* P4/nmm BaHI(001) on P42/mnm TiO2(100): r2SCAN+rVV10 with HSE06 band edges valence-band offset (BaHI minus TiO$_2$) 2.17 eV, conduction-band offset (BaHI minus TiO$_2$) 2.28 eV
* Ta(110) in contact with Sr-terminated SrHfO$_3$(101): r2SCAN+rVV10 equilibrium interfacial distance d$_0$ 2.44 Å
* Ag(100) [Fm-3m]/RuTe$_2$(100) [Pa-3] interface: r2SCAN+rVV10 shortest film–substrate distance 2.75 Å, interface dipole potential step ΔV -0.248 eV
* P42/mnm TaO2(110) on P-31m Ta2N(11-2-1): r2SCAN+rVV10 W$_{sep}$ 2.48 J/m², shortest film–substrate distance 2.00 Å, Φ(TaO$_2$) − Φ(Ta$_2$N) -0.885 eV
* P6/mmm YSi2(10-10) on P-4m2 AlGaAs2(100) [zincblende (110)], fit 3: r2SCAN+rVV10 shortest film–substrate distance 2.44 Å, interface dipole potential step ΔV -0.384 eV
* InGaP$_2$(001) [P-4m2] [zincblende (100)]/CuBS$_2$(110) [I-42d] interface: r2SCAN+rVV10 W$_{sep}$ 0.434 J/m², shortest film–substrate distance 2.23 Å, interface dipole potential step ΔV -0.0289 eV
* Bi$_2$OS$_2$(001) [P4/nmm] grown on CdCl$_2$(0001) [R-3m]: r2SCAN+rVV10 with HSE06 band edges valence-band offset (Bi$_2$OS$_2$ minus CdCl$_2$) 3.34 eV, conduction-band offset (Bi$_2$OS$_2$ minus CdCl$_2$) -0.580 eV
* SrTe(100) [Fm-3m]/Pr$_2$O$_3$(0001) [P-3m1] interface: r2SCAN+rVV10 W$_{sep}$ 0.759 J/m², shortest film–substrate distance 2.49 Å, interface dipole potential step ΔV 0.264 eV
* Ir$_3$Si(101) [I4/mcm]/SiO$_2$(10-10) [P3$_2$21] interface: r2SCAN+rVV10 shortest film–substrate distance 1.74 Å
* P21/c Bi2O3(10-1) on R-3m Cs2O(0001): r2SCAN+rVV10 with HSE06 band edges valence-band offset (Bi$_2$O$_3$ minus Cs$_2$O) -2.24 eV, conduction-band offset (Bi$_2$O$_3$ minus Cs$_2$O) -1.45 eV
* orthorhombic Mg$_2$PN$_3$ (Cmc2$_1$, #36): r2SCAN meta-GGA W$_{adh}$ with Ag(001) (DFT, r²SCAN) 0.67 J/m²
* YGe(010) [Cmcm]/ScPd$_3$(110) [Pm-3m] interface: r2SCAN+rVV10 W$_{sep}$ 3.37 J/m², shortest film–substrate distance 2.50 Å, Φ(YGe) − Φ(ScPd$_3$) -1.96 eV